Computed values

| Crystal | Space group | Functional | E_f [eV/atom] |
|---|---|---|---|
| Hf2 N1 Pd1 | Cmcm | r2SCAN | -1.3 |
| CaCo2AsN | Cmcm | r2SCAN | -0.6 |
| Cu1 Mg5 Ni2 O8 | P4/mmm | r2SCAN+U | -2.3 |
| Al2 As1 Y5 | I4/mcm | r2SCAN | -0.6 |